Calculated properties

1. In7Bi (I4/mmm): r2SCAN density of states at the Fermi level 0.42 per eV per atom